First-principles data

Q: What does HSE06 ΔSCF on r2SCAN+rVV10 geometries give for an O atom (in C8H19O3Ti; bonded to H and Ti, and to Ti of the surface; donating an H bond to O) of the adsorbed product of the step O-Ti(OtBu)3* + H2O → O-Ti(OH)(OtBu)2* + tBuOH (earlier: Ti(OtBu)4 binds at O-H and loses OtBu as tBuOH) on hydroxylated anatase TiO2(001), with 4.7 terminal OH per nm² (coverage 0.78 per nm²) (remark: not checked against measurements; the real surface's full reconstruction is left out; the product may have lower forms)?
A: The shift in O 1s core ionisation energy relative to oxygen attached to 2 H in H2O gas is -2.90 eV.

Task: estimate the PBEsol ΔSCF on HSE06 geometries result for an O atom (bonded to 2 Si at 1.62 to 1.65 Å with an angle of 134°; 3.0 Å from the defect's centre; 1.3 Å into the amorphous SiO2 from the interface) at a Si dangling bond (backed by three Si, a centre of the Pb family) with B in place of the Si (charge 0; 1.2 Å into the Si from the interface) in a stack of SiO2/Si(001) stack (structure 3) (remark: atoms' shifts narrowly missed their lab check; one small model of the interface).
Answer: ΔEB(O 1s) relative to the same atom in the defect-free system -0.05 eV, contribution of initial-state effects to the oxygen 1s XPS shift compared with the same atom without the defect -0.06 eV and final-state relaxation contribution to the O 1s BE shift vs. the same atom with no defect 0.01 eV

Task: estimate the PBEsol ΔSCF on r2SCAN+rVV10 geometries result for an O atom (in C4H9O; bonded to C, and to 2 Mo of the surface) of reacted Hf(OtBu)4 (split into C12H27HfO3 (on O) and C4H9O (on Mo)) on Mo(110), with half a layer of O in threefold hollows (2×1) (coverage 0.55 per nm²) (remark: not checked against measurements; other products may be lower).
Answer: core-level O 1s binding-energy shift (relative to O bonded to C and Hf in gaseous Hf(OtBu)4, after adding the adsorbate-free surface's work function) -0.20 eV

Q: What does HSE06 ΔSCF on r2SCAN geometries give for an O atom (neighbours Ga at 1.89 Å (which has 5 O), Zn at 2.12 Å (5 O), In at 2.24 Å (6 O), In at 2.33 Å (6 O)) in In-Ga-Zn oxide (amorphous, 2:3:1 metal atomic ratio) (quenched sample no. 3, free of defects) (remark: not checked against measurements; a learned potential made the glass)?
A: The O 1s BE shift vs. mean O BE of the defect-free film is -0.76 eV.

Q: What does r2SCAN ΔSCF on HSE06 geometries give for an O atom (bonded to 1 H at 0.97 Å, 3 Zn at 2.07 to 2.27 Å and 1 In at 2.39 Å; bonded to the added H; 7.0 Å into the amorphous InGaZn4O7 from the interface) at N on O's site with added H (charge +5; spin moment 1 μB; 6.7 Å into the amorphous InGaZn4O7 from the interface) in a stack of amorphous InGaZn4O7 with an amorphous Al2O3 overlayer (remark: atoms' shifts narrowly missed their lab check; one small model of the interface; the mean of any spin-split line; includes a wider rearrangement of the stack; an unsure alignment; atoms move off their sites)?
A: The ΔEB(O 1s) relative to the same atom in the defect-free system is 2.74 eV.

Q: What does PBEsol ΔSCF on HSE06 geometries give for an O atom (bonded to 2 Si at 1.57 to 1.78 Å with an angle of 152°; 2.3 Å from the defect's centre; 5.6 Å into the amorphous SiO2 from the interface) at interstitial H (charge -1; 4.5 Å into the amorphous SiO2 from the interface) in a stack of amorphous Al2O3 on amorphous SiO2 (remark: atoms' shifts narrowly missed their lab check; one small model of the interface; includes this model's interface dipole)?
A: The O 1s binding energy shift relative to the average inside the defect-free amorphous Al2O3 is -2.11 eV, the ΔE_init(O 1s) relative to the mean binding energy inside defect-free a-Al2O3 is -2.40 eV and the final-state contribution to the O 1s core-level shift relative to the mean line inside defect-free amorphous Al2O3 is 0.29 eV.

Q: What does r2SCAN ΔSCF on HSE06 geometries give for an O atom (bonded to 2 Zr at 2.02 to 2.06 Å and 1 Hf at 2.20 Å; 2.0 Å from the defect's centre; 3.5 Å into the amorphous Hf0.5Zr0.5O2 from the interface) at an O vacancy (charge 0; 2.7 Å into the amorphous Hf0.5Zr0.5O2 from the interface) in a stack of amorphous SiO2 with an amorphous Hf0.5Zr0.5O2 overlayer (remark: atoms' shifts narrowly missed their lab check; one small model of the interface)?
A: The O 1s binding energy shift relative to the average inside the defect-free amorphous Hf0.5Zr0.5O2 is 0.19 eV.

Task: estimate the HSE06 ΔSCF on r2SCAN geometries result for an O atom (neighbours Zn at 1.96 Å (which has 5 O), In at 2.04 Å (5 O), In at 2.06 Å (6 O); 3.15 Å from the defect) at an O vacancy holding one H (charge -1; as H on metal; the missing O was bonded to 3 In; nearest metals In at 1.4 Å, In at 2.2 Å, In at 2.6 Å, In at 3.6 Å and Ga at 3.8 Å) in In-Ga-Zn oxide (amorphous, 4:1:1 metal atomic ratio) (remark: not checked against measurements; a learned potential made the glass; metals trap two of the electrons, and in HSE06 such forms are almost never as stable as charge +1; includes a lasting rearrangement of the glass; without the cell's charged background, about 0.2 eV higher per unit of positive charge).
Answer: O 1s BE shift vs. mean O BE of the defect-free film -0.81 eV

Q: What does HSE06 ΔSCF on r2SCAN geometries give for an O atom (neighbours In at 2.17 Å (which has 5 O), In at 2.19 Å (5 O), In at 2.26 Å (4 O), In at 2.32 Å (5 O); 2.41 Å from the defect) at an O vacancy (charge 0; the missing O was bonded to 3 In; nearest metals In at 1.6 Å, In at 1.8 Å, In at 2.3 Å, Ga at 3.6 Å and In at 3.8 Å) in a-In-Ga-O (cation ratio In:Ga = 3:1) (remark: not checked against measurements; a learned potential made the glass)?
A: The O 1s BE shift vs. mean O BE of the defect-free film is 0.19 eV.

Q: What does PBEsol ΔSCF on r2SCAN+rVV10 geometries give for an O atom (bonded to H and C; donating an H bond to F) of intact adsorbed acetic acid on a-HfO2 (6.7 F/nm²) (coverage = 0.84/nm2) (remark: not checked against measurements; one small patch, and a learned potential made the glass; the surface is metastable, as it has a lower form; at best metastable, as a reacted form is lower; a bond of the surface opens)?
A: The change in oxygen 1s binding energy from that of oxygen bonded to hydrogen and carbon in AcOH vapor is -0.09 eV.

Q: What does r2SCAN ΔSCF on HSE06 geometries give for an O atom (bonded to 2 Si at 1.60 to 1.64 Å with an angle of 157°; 2.2 Å from the defect's centre; 3.1 Å into the amorphous SiO2 from the interface at the Ga face (0001) of GaN) at an O vacancy (charge 0; 2.5 Å into the amorphous SiO2 from the interface at the Ga face (0001) of GaN) in a stack of slab of GaN with SiO2-covered polar faces (remark: atoms' shifts narrowly missed their lab check; one small model of the interface)?
A: The O 1s binding energy shift relative to the average inside the defect-free amorphous SiO2 is -0.38 eV.

Task: estimate the r2SCAN ΔSCF on r2SCAN+rVV10 geometries result for an O atom (bonded to H and C, and to Si of the surface) of intact adsorbed MeOH on clean 4H-SiC (11-20) (coverage = 0.93/nm2) (remark: not checked against measurements; at best metastable, as a reacted form is lower).
Answer: O 1s core-electron binding energy shift (ΔCEBE) relative to O bonded to H and C in an isolated methanol molecule 0.14 eV, initial-state part of the O 1s shift (relative to O bonded to H and C in gaseous MeOH) 2.97 eV and final-state (screening) part of the O 1s shift (relative to O bonded to H and C in gaseous MeOH) -2.83 eV